Compound  Symmetry  Case  Theory  Result
BaSnNb₂O₈  C2/m, No. 12  (100) face, 9.0 Å thin film  r²SCAN+rVV10  computed band gap 1.96 eV
CaMg₂S₃  Immm, No. 71  neutral interstitial Cu atom (Cuᵢ), 30-atom cell, μi = μi(pure element)  r²SCAN+rVV10  formation energy 3.48 eV